DFT results

crystal	symmetry	theory	remark	result	experiment
C	No. 227	PBEsol	-	shear modulus (Hill average) 526.7 GPa; Young's modulus (Hill average) 1137 GPa; elastic constant C11 1069 GPa; elastic constant C12 141.9 GPa; elastic constant C44 573.7 GPa; Poisson's ratio (Hill average) 0.080	shear modulus = 535 GPa (diamond, Voigt-Reuss-Hill average), Young's modulus = 1000 GPa (diamond, 298 K), C11 = 1076 GPa (diamond, single crystal, 293 K, ultrasonic), C12 = 124 GPa (diamond, single crystal, 298 K, adiabatic), C44 = 577.6 GPa (diamond, single crystal, 13C enriched (13C fraction 0.992), Brillouin scattering), Poisson's ratio = 0.068 (diamond, treated as isotropic solid)
WRuO5	No. 38	MACE-MPA-0 (machine-learned potential)	-	shear modulus (Hill average) 66.30 GPa; Young's modulus (Hill average) 174.9 GPa; Poisson's ratio (Hill average) 0.319; longitudinal speed of sound in a polycrystal 6.269 km/s; transverse speed of sound in a polycrystal 3.229 km/s; elastic Debye temperature 450.9 K	-
OsNbSb	No. 216	MACE-MPA-0 (machine-learned potential)	-	shear modulus (Hill average) 70.12 GPa; Young's modulus (Hill average) 190.0 GPa; elastic constant C11 303.0 GPa; elastic constant C12 175.6 GPa; elastic constant C44 74.77 GPa; Poisson's ratio (Hill average) 0.355	-
NbTaW4	Cmmm	PET-OMAD-S (machine-learned potential)	-	shear modulus (Hill average) 91.93 GPa; Young's modulus (Hill average) 245.2 GPa; Poisson's ratio (Hill average) 0.334; longitudinal speed of sound in a polycrystal 4.635 km/s; transverse speed of sound in a polycrystal 2.316 km/s; elastic Debye temperature 305.1 K	-
Cu2AuSbSe4	I-42m	PET-OMat-S (machine-learned potential)	-	shear modulus (Hill average) 16.86 GPa; Young's modulus (Hill average) 46.17 GPa; elastic constant C11 73.33 GPa; elastic constant C12 51.91 GPa; elastic constant C13 52.08 GPa; elastic constant C33 70.45 GPa	-
Al2GaIn3Sb6	No. 25	PET-OMAD-S (machine-learned potential)	-	shear modulus (Hill average) 23.48 GPa; Young's modulus (Hill average) 59.98 GPa; Poisson's ratio (Hill average) 0.277; Vickers hardness (empirical estimate) 3.546 GPa; longitudinal speed of sound in a polycrystal 3.812 km/s; transverse speed of sound in a polycrystal 2.117 km/s	-
Ba2P	Pnnm	HSE12s	-	shear modulus (Hill average) 10.18 GPa; Young's modulus (Hill average) 26.83 GPa; Poisson's ratio (Hill average) 0.318; longitudinal speed of sound in a polycrystal 3.227 km/s; transverse speed of sound in a polycrystal 1.667 km/s; elastic Debye temperature 154.9 K	-
AgPdSc4	No. 65	MACE-MPA-0 (machine-learned potential)	-	shear modulus (Hill average) 23.13 GPa; Young's modulus (Hill average) 60.45 GPa; Poisson's ratio (Hill average) 0.307; longitudinal speed of sound in a polycrystal 4.033 km/s; transverse speed of sound in a polycrystal 2.129 km/s; elastic Debye temperature 255.3 K	-
Ga3AlCo4Y2	No. 38	MACE-MPA-0 (machine-learned potential)	-	shear modulus (Hill average) 37.38 GPa; Young's modulus (Hill average) 99.62 GPa; Poisson's ratio (Hill average) 0.332; longitudinal speed of sound in a polycrystal 4.754 km/s; transverse speed of sound in a polycrystal 2.382 km/s; elastic Debye temperature 313.2 K	-
NiAg2Sr2O2Se2	No. 139	r2SCAN	doubtful	shear modulus (Hill average) 40.55 GPa; Young's modulus (Hill average) 103.0 GPa; elastic constant C11 147.6 GPa; elastic constant C12 65.00 GPa; elastic constant C13 48.17 GPa; elastic constant C33 86.85 GPa	-
NbTa2AsP2	No. 38	PET-MAD-S 1.6 (machine-learned potential)	-	shear modulus (Hill average) 110.8 GPa; Young's modulus (Hill average) 273.1 GPa; Poisson's ratio (Hill average) 0.232; longitudinal speed of sound in a polycrystal 5.635 km/s; transverse speed of sound in a polycrystal 3.327 km/s; elastic Debye temperature 432.3 K	-
GaAg2BS4	No. 82	PET-OMAD-S (machine-learned potential)	-	shear modulus (Hill average) 22.10 GPa; Young's modulus (Hill average) 60.84 GPa; elastic constant C11 111.9 GPa; elastic constant C12 73.13 GPa; elastic constant C13 69.75 GPa; elastic constant C33 95.01 GPa	-
MgSiAs2	Cm	PET-MAD-S 1.6 (machine-learned potential)	-	shear modulus (Hill average) 28.94 GPa; Young's modulus (Hill average) 74.31 GPa; Poisson's ratio (Hill average) 0.284; longitudinal speed of sound in a polycrystal 5.193 km/s; transverse speed of sound in a polycrystal 2.854 km/s; elastic Debye temperature 330.1 K	-
VPd2Zn	P4/mmm	PET-OMat-S (machine-learned potential)	-	shear modulus (Hill average) 68.57 GPa; Young's modulus (Hill average) 180.6 GPa; elastic constant C11 274.1 GPa; elastic constant C12 82.68 GPa; elastic constant C13 135.8 GPa; elastic constant C33 223.5 GPa	-
ScGeTe	P4/nmm	PET-MAD-S 1.6 (machine-learned potential)	-	shear modulus (Hill average) 44.10 GPa; Young's modulus (Hill average) 108.3 GPa; elastic constant C11 129.9 GPa; elastic constant C12 46.86 GPa; elastic constant C13 42.11 GPa; elastic constant C33 87.17 GPa	-
BiLuO4	No. 13	MACE-MPA-0 (machine-learned potential)	-	shear modulus (Hill average) 47.64 GPa; Young's modulus (Hill average) 121.2 GPa; Poisson's ratio (Hill average) 0.272; longitudinal speed of sound in a polycrystal 4.016 km/s; transverse speed of sound in a polycrystal 2.248 km/s; elastic Debye temperature 315.6 K	-
Hg2Zn2SSe2Te	No. 25	LDA	-	shear modulus (Hill average) 21.15 GPa; Young's modulus (Hill average) 56.96 GPa; highest zone-centre vibration of the computed cell 265.5 cm⁻¹; Poisson's ratio (Hill average) 0.346; longitudinal speed of sound in a polycrystal 3.588 km/s; transverse speed of sound in a polycrystal 1.740 km/s	-
ZnMoN2	P63/mmc	SevenNet-0 (machine-learned potential)	-	shear modulus (Hill average) 100.6 GPa; Young's modulus (Hill average) 276.0 GPa; elastic constant C11 477.7 GPa; elastic constant C12 285.9 GPa; elastic constant C13 277.1 GPa; elastic constant C33 609.0 GPa	-
PbRhZrLi	No. 216	PET-MAD-S 1.6 (machine-learned potential)	-	shear modulus (Hill average) 38.51 GPa; Young's modulus (Hill average) 103.7 GPa; elastic constant C11 146.4 GPa; elastic constant C12 95.12 GPa; elastic constant C44 50.57 GPa; Poisson's ratio (Hill average) 0.346	-
RbCdInBr6	P312	PBEsol	-	shear modulus (Hill average) 5.16 GPa; Young's modulus (Hill average) 13.74 GPa; elastic constant C11 28.55 GPa; elastic constant C12 14.72 GPa; elastic constant C13 9.77 GPa	-
WVTe4	P-6m2	rVV10	-	shear modulus (Hill average) 23.41 GPa; Young's modulus (Hill average) 58.00 GPa; elastic constant C11 104.3 GPa; elastic constant C12 29.71 GPa; elastic constant C13 14.10 GPa; elastic constant C33 43.83 GPa	-
HfTeH2	No. 160	LDA	-	shear modulus (Hill average) 71.16 GPa; Young's modulus (Hill average) 174.7 GPa; elastic constant C11 228.8 GPa; elastic constant C12 55.35 GPa; elastic constant C13 38.02 GPa; elastic constant C33 241.5 GPa	-
Ga3RhCa	No. 107	PET-OMAD-S (machine-learned potential)	-	shear modulus (Hill average) 22.63 GPa; Young's modulus (Hill average) 61.45 GPa; elastic constant C11 90.34 GPa; elastic constant C12 49.01 GPa; elastic constant C13 66.98 GPa; elastic constant C33 123.1 GPa	-
HfBaN2	No. 129	r2SCAN	-	shear modulus (Hill average) 45.30 GPa; Young's modulus (Hill average) 120.0 GPa; elastic constant C11 177.6 GPa; elastic constant C12 127.8 GPa; elastic constant C13 76.13 GPa	-